Simulation summary

## monoclinic CoAgAs4 (#14)
PBEsol results
remark: without LO-TO splitting
highest-frequency Γ mode without LO–TO splitting: 295 cm-1